DFT results

BaMg11Pd (space group C2/m)
functional: DFT-r2SCAN
average QTAIM charge of Ba: 1.01 e
average QTAIM charge of Pd: -5.18 e

LaAlIrO6 (space group P-31c)
functional: DFT-r2SCAN
net spin moment: 0.00 μB per atom

LaMgPd6 (space group P4/mmm)
functional: DFT-r2SCAN
Re(ε) at 633 nm: 3.7
imaginary dielectric function ε2(633 nm): 17

LaRh2AsP (space group P4/nmm)
functional: DFT-r2SCAN
zz component of the La electric-field-gradient tensor in its principal axis system: -3.36 ×10²¹ V/m²
EFG asymmetry parameter η at the La site: 0.00
magnitude of the La quadrupole coupling constant: 16.7 MHz
max. NQR freq. (La): 3.59 MHz
zz component of the As electric-field-gradient tensor in its principal axis system: -0.47 ×10²¹ V/m²
EFG asymmetry parameter η at the As site: 0.00

TlAgReCl6 (space group P-31c)
functional: DFT-HSE06
computed minimum direct band gap: 2.67 eV

Mg4MnSe5 (space group Cm)
functional: r2SCAN+rVV10
C44: 21.7 GPa
C55: 17.6 GPa
C66: 12.0 GPa
C15: 2.6 GPa
C25: 5.8 GPa
C35: -8.5 GPa

Sc3BiPO (space group P21/m)
functional: DFT-r2SCAN
ωp: 2.05 eV
rms electron group velocity at EF: 2.76 ×10⁵ m/s
figure of merit ρ0λ: 35.0 ×10⁻¹⁶ Ω m²
smallest intraband plasma frequency: 1.42 eV
maximum plasma frequency: 2.53 eV
best-axis ρλ: 24.0 ×10⁻¹⁶ Ω m²

YCuHfS4 (space group Imma)
functional: r2SCAN shifted to the HSE06 gap
computed onset–gap separation (E_onset − E_gap): 0.14 eV
photon energy at which the direct absorption coefficient reaches 10 μm⁻¹: 2.57 eV
direct-transition absorption coefficient α(589 nm): 5.2 per μm
theoretical maximum power conversion efficiency of a 0.5 μm thick solar cell from direct absorption: 27.7 %